| formula | space group | case | functional | remark | result |
|---|---|---|---|---|---|
| gaseous SiH3(OH) | - | name: silanol | ωB97M-V without VV10//ωB97X-D3(BJ) | not checked against measurements | static electronic polarizability (α_xx + α_yy + α_zz)/3 4.88 Å³ |
| gaseous InCl2(SMe)⁻ | - | doublet, anion of: dichloro(methanethiolato)indium | ωB97X-D3(BJ) | - | indium–chlorine distance (centre to ligand) 2.447 Å; internuclear separation R(In–S) 2.460 Å; ∠Cl–In–Cl 103 °; ∠Cl–In–S 106 ° |
| wurtzite AlN | P63mc | Si on N's site, net spin 2 μB at charge +1 and 1 μB at charge 0 | DD-r²SCAN | such values missed their lab check | Franck–Condon relaxation energy in charge state +1 after a vertical transition from charge state 0 0.79 eV; HR factor, q = +1, starting at the q = 0 geometry 17; energy of the effective phonon mode at charge +1, 1D configuration coordinate for the +1/0 transition 40 meV; Franck–Condon relaxation energy in charge state 0 after a vertical transition from charge state +1 0.83 eV; HR factor, q = 0, starting at the q = +1 geometry 15; energy of the effective phonon mode at charge 0, 1D configuration coordinate for the +1/0 transition 46 meV |
| substitutional N on one Si site 0.4 Å below the Si-terminated NbSi2(10-12) surface | - | N does not stay on-site when relaxed | rev-vdW-DF2 | this method missed its lab check on pure metals | E_subst for N replacing Si, with μ(N) = E(NH3, gas) − (3/2)E(H2, gas) and μ(Si) = E(solid Si) per atom 1.04 eV; E_seg (vs. equivalent site 4.1 Å deep, negative when this site is preferred) -1.95 eV |